Calculations on the gas-phase ion-pair formation e⁻ + Fe(CO)2(NO)2 → Fe(CO)2(NO)⁺ + NO⁻ + e⁻ with PBE0-D3(BJ)//ωB97X-D3(BJ) (remark: not checked against measurements) yield an E$_{th}$ (thermochemical, 0 K) of 8.93 eV. Calculations on dissociative electron ionisation of an isolated TaCl$_{2}$Br molecule giving neutral TaClBr, Cl⁺ and 2 outgoing electrons with PBE0-D3(BJ)//ωB97X-D3(BJ) (remark: not checked against measurements; a ground state's spin is unsure) yield an E$_{th}$ (thermochemical, 0 K) of 17.69 eV. Calculations on the gas-phase dissociative ionization e⁻ + SiCpCl3 → SiCpCl2⁺ + Cl + 2 e⁻ with PBE0-D3(BJ)//ωB97X-D3(BJ) (remark: not checked against measurements) yield an E$_{th}$ (thermochemical, 0 K) of 11.08 eV. With ωB97M-V//ωB97X-D3(BJ), we obtain for the gas-phase ion-pair formation e⁻ + AlMe2F → AlMe2⁺ + F⁻ + e⁻ (remark: not checked against measurements) an E$_{th}$ (thermochemical, 0 K) of 9.63 eV. With ωB97M-V//ωB97X-D3(BJ), we obtain for the gas-phase dissociative ionization e⁻ + RhCp(NH3) → RhCp⁺ + NH3 + 2 e⁻ (remark: not checked against measurements) an E$_{th}$ (thermochemical, 0 K) of 7.55 eV. Calculations on the gas-phase dissociative ionization e⁻ + AlMe(OSiH3) → AlMe + SiH3O⁺ (rearranged) + 2 e⁻ with r²SCAN-D4//ωB97X-D3(BJ) (remark: not checked against measurements) yield an E$_{th}$ (thermochemical, 0 K) of 10.78 eV. With ωB97M-V//ωB97X-D3(BJ), we obtain for the gas-phase ion-pair formation e⁻ + TiF4(NMe3) → TiF4⁻ + NMe3⁺ + e⁻ (remark: not checked against measurements) an E$_{th}$ (thermochemical, 0 K) of 6.93 eV. With r²SCAN-D4//ωB97X-D3(BJ), we obtain for the gas-phase dissociative ionization e⁻ + AlH(OtBu) → Al(OtBu)⁺ + H + 2 e⁻ (remark: not checked against measurements) an E$_{th}$ (thermochemical, 0 K) of 9.90 eV.